We ran LAK on r2SCAN geometries on a Zn atom (bonded to 4 O; 3.55 Å from the defect) at an O vacancy holding one H (charge +1; as H on metal; the missing O was bonded to 1 In, 1 Ga and 1 Zn; nearest metals Ga at 2.0 Å, Zn at 2.3 Å, In at 2.7 Å, Zn at 3.3 Å and Zn at 3.5 Å) in a-InGaZnO (In:Ga:Zn = 1:3:6) (remark: such values missed their lab check; a learned potential made the glass; includes a lasting rearrangement of the glass) and found that its ⁶⁷Zn quadrupolar coupling constant C_Q is -14.7 MHz. When a Zn atom (bonded to 5 O; 3.50 Å from the defect) at an O vacancy holding one H (charge -1; as H on metal; the missing O was bonded to 2 In and 1 Ga; nearest metals In at 2.0 Å, In at 2.3 Å, Ga at 2.4 Å, Ga at 3.0 Å and Zn at 3.5 Å) in a-InGaZnO (In:Ga:Zn = 3:1:2) is calculated with r²SCAN (remark: such values missed their lab check; a learned potential made the glass; metals trap two of the electrons, and in HSE06 such forms are almost never as stable as charge +1), the ⁶⁷Zn quadrupolar coupling constant C_Q is 18.1 MHz and the asymmetry parameter of the nuclear quadrupole interaction is 0.54. When a Zn atom (bonded to 4 O; 2.16 Å from the defect) at an O vacancy holding one H (charge +1; as H on metal; the missing O was bonded to 2 In, 1 Ga and 1 Zn; nearest metals In at 2.1 Å, Zn at 2.2 Å, In at 2.2 Å, Ga at 2.4 Å and In at 3.6 Å) in amorphous In-Ga-Zn oxide (In:Ga:Zn = 10:1:1) is calculated with r²SCAN (remark: such values missed their lab check; a learned potential made the glass), the ⁶⁷Zn quadrupolar coupling constant C_Q is 32.9 MHz and the asymmetry parameter of the nuclear quadrupole interaction is 0.26. We ran r2SCAN with semicore states on a Zn atom (bonded to 4 O at 1.90 to 2.02 Å) in amorphous InGaZnO4 of low density (5.24 g/cm³) (defect-free, quenched sample 5) (remark: such values missed their lab check; a learned potential made the glass) and found that its ⁶⁷Zn quadrupolar coupling constant C_Q is -18.0 MHz. We ran r²SCAN on a Zn atom (bonded to 4 O at 1.96 to 1.99 Å) (the higher in coupling of 2 such) in amorphous indium zinc oxide with an atomic In:Zn ratio of 1:2 (defect-free, quenched sample 1) (remark: such values missed their lab check; a learned potential made the glass) and found that its ⁶⁷Zn quadrupolar coupling constant C_Q is 18.1 MHz and its asymmetry parameter of the nuclear quadrupole interaction is 0.79. When a Zn atom (bonded to 3 O; to 4 O without the defect; 2.06 Å from the defect) at an O vacancy holding two H (charge +2; as one H on metal and a hydroxyl; the missing O was bonded to 1 Ga and 3 Zn; nearest metals Zn at 1.8 Å, Zn at 1.9 Å, Zn at 2.1 Å, Ga at 2.4 Å and In at 3.4 Å) in a-InGaZnO (In:Ga:Zn = 1:2:1) is calculated with HSE06 on r2SCAN geometries (remark: such values missed their lab check; a learned potential made the glass; the sign means little, as η is near 1), the ⁶⁷Zn quadrupolar coupling constant C_Q is -41.5 MHz. We ran r²SCAN on a Zn atom (bonded to 3 O; to 4 O without the defect; 1.80 Å from the defect) at an O vacancy (charge 0; the missing O was bonded to 1 In, 1 Ga and 2 Zn; nearest metals In at 1.5 Å, Ga at 1.8 Å, Zn at 1.8 Å, Zn at 2.8 Å and Ga at 3.7 Å) in amorphous In-Ga-Zn oxide (In:Ga:Zn = 2:1:1) (remark: such values missed their lab check; a learned potential made the glass) and found that its ⁶⁷Zn quadrupolar coupling constant C_Q is -18.5 MHz and its asymmetry parameter of the nuclear quadrupole interaction is 0.88. When a Zn atom (bonded to 4 O; 3.02 Å from the defect) at interstitial H (charge -1; as a hydroxyl; nearest metals Zn at 2.5 Å, Zn at 2.6 Å, Zn at 2.7 Å, In at 2.8 Å and Zn at 3.0 Å) in amorphous indium zinc oxide with an atomic In:Zn ratio of 1:1 is calculated with LAK on r2SCAN geometries (remark: such values missed their lab check; a learned potential made the glass; it may ionize in a larger cell; metals trap two of the electrons, and in HSE06 such forms are almost never as stable as charge +1; includes a lasting rearrangement of the glass), the ⁶⁷Zn quadrupolar coupling constant C_Q is 33.4 MHz. When a Zn atom (bonded to 4 O at 1.94 to 1.99 Å) in a-InGaZnO (In:Ga:Zn = 5:1:6) (defect-free, quenched sample 2) is calculated with r2SCAN with semicore states (remark: such values missed their lab check; a learned potential made the glass), the ⁶⁷Zn quadrupolar coupling constant C_Q is 17.9 MHz. We ran LAK on r2SCAN geometries on a Zn atom (bonded to 5 O at 1.93 to 2.34 Å) in amorphous gallium zinc oxide with an atomic Ga:Zn ratio of 1:5 (defect-free, quenched sample 2) (remark: such values missed their lab check; a learned potential made the glass) and found that its ⁶⁷Zn quadrupolar coupling constant C_Q is -31.5 MHz. We ran HSE06 on r2SCAN geometries on a Zn atom (bonded to 4 O; 2.49 Å from the defect) at interstitial H (charge +1; as a hydroxyl; nearest metals Zn at 2.5 Å, Zn at 2.5 Å, Zn at 2.6 Å, Zn at 2.7 Å and Ga at 3.2 Å) in a-InGaZnO (In:Ga:Zn = 1:1:4) (remark: such values missed their lab check; a learned potential made the glass; the sign means little, as η is near 1) and found that its ⁶⁷Zn quadrupolar coupling constant C_Q is -17.0 MHz. We ran HSE06 on r2SCAN geometries on a Zn atom (bonded to 4 O; 3.37 Å from the defect) at interstitial H (charge +1; as a hydroxyl; nearest metals Zn at 2.5 Å, Zn at 2.5 Å, Zn at 2.5 Å, In at 2.6 Å and In at 2.7 Å) in a-InGaZnO (In:Ga:Zn = 2:1:2) (remark: such values missed their lab check; a learned potential made the glass; the structure isn't a minimum in HSE06; the sign means little, as η is near 1) and found that its ⁶⁷Zn quadrupolar coupling constant C_Q is -18.1 MHz.